According to HSE12s, Pd₄Au₃Sn(100) in I4/mmm, #139 (10.4 Å film) has a work function of 4.80 eV.

At the HISS+SOC level, the (11-20) surface of La2NiCuGe2 in P-6m2 (4.2 Å film) shows a work function of 3.78 eV.

At the TM level, NiAgAl₂(110) in P4/mmm, #123 (8.2 Å film) shows a work function of 4.68 eV.

At the r²SCAN+SOC level, CaAu₂GaAl(100) in I4̄m2, #119 (4.1 Å film) shows a work function of 3.87 eV.

At the DFT (r2SCAN) level, Cu₂InSe₂S(010) in Cc, #9 (5.9 Å film) shows a work function of 5.70 eV.

According to DFT-PBEsol, CoPd₂Al₃(101) in P4/mmm, #123 (11.1 Å film) has a work function of 4.32 eV.

At the r²SCAN+SOC level, La₂Au₂Ga(100) in P4/mbm, #127 (3.9 Å film) shows a work function of 3.53 eV.

At the DFT (r2SCAN) level, a thin film exposing the (110) face of ErZn (about 7 Å thick, with Lu for the outermost Er) (remark: doubtful) shows a work function of 3.89 eV.